Formula & Space group & System & Functional & Result \\
\hline
Sn4H8N2S2 & C2/c, No. 15 & +2% biaxial strain in the (001) plane, other dimensions held & DSH & calculated smallest direct gap 3.910 eV \\
beta-polonium & - & - & DFT-LDA & density of states within about 0.2 eV of the Fermi level 0.576 states/eV per atom; mean Fermi velocity 15.74 10⁵ m/s \\
intermetallic Fe2Al & P-3m1, No. 164 & - & revTPSS & density of states within about 0.2 eV of the Fermi level 0.486 states/eV per atom; mean Fermi velocity 4.935 10⁵ m/s; spin polarisation near the Fermi level -19.01 %; largest spin moment on one atom 2.257 μB \\
intermetallic V2PdCu & P4/mmm, No. 123 & +3% shear strain between [001] and [110] & SCAN & density of states within about 0.2 eV of the Fermi level 0.807 states/eV per atom; mean Fermi velocity 3.387 10⁵ m/s; energy relative to the unstrained cell 4.758 meV/atom; shear stress 3.762 GPa \\